[HSE06] CuBS₂ [I4̄2d, tetragonal], Ni dopant on a B site, substituted fraction x = 1/10 (remark: doubtful: it includes the strain energy of another functional's geometry): ΔE_sub = 0.63 eV
[HSE06] Ga7AsSb6 [Imm2], neutral Ga vacancy (site 1 of 4), 28-atom cell: theoretical maximum bandgap in the neighbourhood of the Fermi energy = 0.428 eV, theoretical energy gap between occupied and unoccupied states = 0.000 eV
[HSE06] VRbCl₆ [C2/m, monoclinic] (remark: doubtful): directionally averaged hole effective mass (harmonic mean) = 1.607 m_0
[r2SCAN+D3(BJ)] Ta₅TiC₃ [R3, rhombohedral]: N(E) within ~0.4 eV of EF = 0.427 states/eV per atom
[r2SCAN+rVV10] SrGeF6 [Fm-3m], (110) surface, 8.9 Å film: γ_surf = 0.65 J m⁻²
[HSE06] Ni₃Pt₂Si₂ [C2/m, monoclinic]: enthalpy of formation = -0.60 eV per atom
[LDA+U] Bi₂SrO₆ [P3̄1m, trigonal], Ge dopant on a Bi site, substituted fraction x = 1/6: total magnetic moment per cell = 1 μB, highest spin magnetic moment among all atomic sites = 0.127 μB
[PBEsol] chalcopyrite zinc tin antimonide, Mg dopant on a Zn site, substituted fraction x = 1/10: ΔE_sub = -0.25 eV
[rVV10] InAgCdMgS₄ [Cm, monoclinic] (remark: doubtful: it includes the strain energy of another functional's geometry): Mg₂AgInS₄–Cd₂AgInS₄ mixing energy (Cm endmembers as reference) = -0.422 meV/atom
[rev-vdW-DF2] SnHfTe₄ [P3m1, trigonal], Pb dopant on a Sn site, substituted fraction x = 1/4: ΔE_sub = 0.57 eV
[HSE06+D3(BJ)] 1T-NbS2 [P-3m1], Zn substituting for Nb, 1 in 9: ΔE_sub = 2.81 eV
[PET-OMat-S (machine-learned potential)] ZnCuPdCa [R3m, rhombohedral], (112̄0) surface, 6.4 Å thick: γ_surf = 0.91 J m⁻²